[DFT-r2SCAN] ZrSiO4 (space group I-4m2), (100) surface, 9.3 Å film: IP = 5.60 eV
[PBE+D3(BJ)] AuInSe₂ (space group R3m, rhombohedral), two-dimensional (2D) nanosheet, thickness 1 layer (remark: doubtful: the k-points may have missed a band edge, or a crossing of bands): IP = 4.54 eV
[r²SCAN+rVV10] HfZr₃Se₈ (space group P3̄m1, trigonal), two-dimensional (2D) nanosheet, 3-layer: IP = 5.83 eV
[PBE+D3(BJ)] (110) α-lithium oxide surface, 14.7 Å thick film: IP = 4.87 eV